DFT results

[DFT (r2SCAN)] Ti2RuCoSi2 [Pmn21], (100) surface, 3.8 Å film: γ_surf = 2.40 J/m²
[DFT (r2SCAN)] tetragonal SrCa2Au [P4mm], (110) surface, 8.0 Å slab: γ_surf = 0.52 J/m²
[DFT (r2SCAN)] orthorhombic MnB4 [Pnnm], (010) surface, 16.0 Å slab (remark: doubtful): γ_surf = 3.98 J/m²
[DFT (r2SCAN)] monoclinic Rb4Au2O [C2/m], (010) surface, 8.7 Å slab: γ_surf = 0.23 J/m²
[DFT (r2SCAN)] Ti5ZnGa2 [I4/mmm], (100) surface, 4.0 Å film: γ_surf = 1.72 J/m²
[HISS] CaSc2Zn9 [C2/m], (100) surface, 8.5 Å film (remark: doubtful: it includes the strain energy of another functional's geometry): γ_surf = 1.29 J/m²
[DFT (PBEsol)] rhombohedral Ni2CuSn4 [R-3m], (10-11) surface, 10.7 Å slab: γ_surf = 0.95 J/m²
[MACE-MPA-0 (machine-learned potential)] tetragonal TiPd2 [I4/mmm], (001) surface, 8.6 Å slab: γ_surf = 1.41 J/m²